Calculated properties

Formula	Symmetry	Case	Functional	Remark	Result
Hf₃SeS₅	#157	free-standing 2D crystal, 2L	PBE	doubtful	ionisation energy 6.30 eV
SiGe	#12	-	PET-OMat-S (machine-learned potential)	-	E_f 0.02 eV per atom